DFT results

Within MS2, a two-dimensional structure of ReS2Se2V (remark: doubtful: it includes the strain energy of another functional's geometry) is found to have an alloy formation energy referenced to the corresponding VReS4 and VReSe4 sheets of -0.329 meV per atom.